Q: What does PBEsol give for Si_Sb in SnSb₃ in #166 (1/24 substitution)?
A: The DOS within ~0.4 eV of E_F is 0.403 states/eV per atom.

Task: estimate the HISS result for a (0001)-oriented Ni₂AgIn₂ surface in #164 (d_slab = 10.4 Å).
Answer: computed bandgap energy 0.00 eV

Task: estimate the r2SCAN result for a (100)-oriented CaRuP surface in #129 (d_slab = 12.1 Å).
Answer: mean distance to the closest neighbouring atom 2.508 Å, film thickness t from the outermost nuclear positions 11.17 Å and closest atom–atom distance 2.295 Å

Task: estimate the PBEsol result for Na2ThP2 in P-3m1.
Answer: computed bandgap energy 1.33 eV

Q: What does r2SCAN+rVV10 give for a (111)-oriented Sc₆Al₂O surface in #225 (d_slab = 15.2 Å)?
A: The work function Φ is 3.95 eV.

Task: estimate the vdW-DF2 result for a neutral O vacancy (site 2 of 3) in KAl2NbO6 in C2/c (40-atom cell, from the pure elements) (remark: doubtful: it includes the strain energy of another functional's geometry).
Answer: defect formation energy 6.49 eV

Q: What does r2SCAN give for Ti_Ge (q = 0) in Ti₅GeSi₂ in #40 (relative to the pure elements, supercell of 32 atoms)?
A: The defect formation energy is 3.02 eV.

Task: estimate the HSE06 result for MgPb₂S₃ in #71.
Answer: computed bandgap energy 1.17 eV

Task: estimate the vdW-DF3-opt1 result for BaZnSn in #63.
Answer: DOS within ~0.4 eV of E_F 0.397 states/eV per atom

Q: What does HSE12 give for Se_Te (q = 0) in a sheet of Hf₃S₂SeTe₃ (36-atom supercell)?
A: The computed max. energy gap near E_F is 0.855 eV and the computed electronic gap between occupied and empty levels is 0.855 eV.

Task: estimate the HSE06 result for the (10-10) surface of Al2O3 in P63/mmc (10.5 Å film).
Answer: computed minimum direct energy gap 4.176 eV
When bulk Al2O3 (α, R-3c) is measured, the band gap is 8.7 eV (single crystal).

Q: What does r2SCAN give for Sc_Ta (next to 3 Au, 1 Ta and 12 V) in Ta₃V₈Au in #156 (dopant: Sc, 11.1%)?
A: The unit cell dimension a is 5.034 Å, the c lattice constant is 8.134 Å, the ⟨d_NN⟩ (dopant site, 16-fold coordination) is 2.993 Å and the volume change per atom is 0.674 %.

Q: What does PBEsol+DMFT give for a (101)-oriented LaCoAs₂ surface in #129 (d_slab = 10.9 Å)?
A: The computed bandgap energy is 0.00 eV.

Q: What does r2SCAN+D3(BJ) give for the (010) surface of V3Cu in Cmmm (5.8 Å film)?
A: The DOS within ~0.2 eV of E_F is 1.004 states/eV per atom.

Task: estimate the r2SCAN result for a neutral vanadium-on-Mo antisite in V₃Mo₂ in #166 (molybdenum-rich, 35 atoms/cell).
Answer: defect formation energy 0.53 eV

Q: What does r2SCAN+SOC give for Au₂Sb in #194?
A: The DOS within ~0.2 eV of E_F is 0.333 states/eV per atom.

Task: estimate the r2SCAN result for Coᵢ (q = 0) in NbCoGe in #216 (48-atom supercell) (remark: doubtful: the moment doesn't fit the electron count, so bands are partly filled on this k-mesh).
Answer: M_tot per cell 2.556 μB and maximum local spin moment 1.590 μB

Task: estimate the PBEsol result for a (110)-oriented copper antimony disulphide surface in #15 (d_slab = 4.9 Å).
Answer: IP 4.95 eV
Experiment gives CuSbS2 (Pnma) an ionisation energy of 4.98 eV (XPS).

Task: estimate the HISS result for a (110) film of Y4AgAl3 (about 10 Å thick, with Ga for the outermost Al).
Answer: work function Φ 3.33 eV

Task: estimate the mBEEF result for a (001)-oriented TiNiAl₂ surface in #63 (d_slab = 15.6 Å).
Answer: DOS within ~0.2 eV of E_F 0.642 states/eV per atom

Q: What does GAM give for a neutral Ni vacancy (site 2 of 2) in ScNi2AsO6 in R3 (40-atom cell, from the pure elements) (remark: doubtful: it includes the strain energy of another functional's geometry)?
A: The defect formation energy is 0.75 eV.

Task: estimate the SCAN+rVV10 result for Zr₄NbC₅ in #139.
Answer: heat of formation -0.97 eV per atom

Q: What does LDA give for a (001)-oriented Sc₂SbSe surface in #59 (d_slab = 20.7 Å) (remark: doubtful: it includes the strain energy of another functional's geometry)?
A: The surface energy σ is 1.15 J m-2.

Q: What does PET-OMat-S (machine-learned potential) give for a (001)-oriented ordered PbSe₀.₇₅Te₀.₂₅ surface in #11 (d_slab = 10.1 Å)?
A: The surface energy σ is 0.29 J m-2.

Q: What does HSEsol give for Cᵢ (q = 0) in Zr₈Ga₄CN₃ in #164 (48-atom supercell)?
A: The DOS within ~0.4 eV of E_F is 0.317 states/eV per atom.

Q: What does PBEsol give for a neutral Sc-on-In antisite in Sc2In2GaN5 in R-3m (30-atom cell, from the pure elements)?
A: The defect formation energy is -4.32 eV.

Q: What does PBEsol give for Bi_Pt (next to 3 Se and 3 Te) in a sheet of Pt₃Se₄Te₂ (1/9 substitution)?
A: The M_tot per cell is 0.998 μB and the maximum local spin moment is 0.099 μB.

Q: What does r2SCAN+D3(BJ) give for P_Se in PtSSe in #166 (1/8 substitution)?
A: The unit cell dimension a is 3.623 Å, the c lattice constant is 31.17 Å, the ⟨d_NN⟩ (dopant site, 3-fold coordination) is 2.388 Å and the volume change per atom is -2.736 %.

Task: estimate the r2SCAN result for a (100)-oriented Ti₄TaN₄ surface in #87 (d_slab = 13.3 Å).
Answer: surface energy σ 2.45 J m-2

Task: estimate the r2SCAN result for a (010)-oriented Fe₂CoNi₃ surface in #65 (d_slab = 20.9 Å).
Answer: computed bandgap energy 0.00 eV

Q: What does DD-RSH-CAM give for a neutral S vacancy (next to 5 Sn and 1 Sr) in SrSnS2 in Pmn21 (32-atom cell)?
A: The computed max. energy gap near E_F is 0.665 eV and the computed electronic gap between occupied and empty levels is 0.665 eV.

Q: What does r2SCAN+rVV10 give for Cu_Ni (q = 0) in Ni₃Cu₃S₈ in #166 (28-atom supercell)?
A: The DOS within ~0.4 eV of E_F is 0.630 states/eV per atom.